Calculations on Zr5As3 (P63/mcm) with r2SCAN meta-GGA yield a site magnetic moment (max.) of 0.15 Bohr magnetons, a magnetic polarization J of 0.08 T, an abs(P(EF)) of 19 % and an energy of the lowest non-ferromagnetic order relative to the ferromagnetic state of 2 meV per magnetic atom.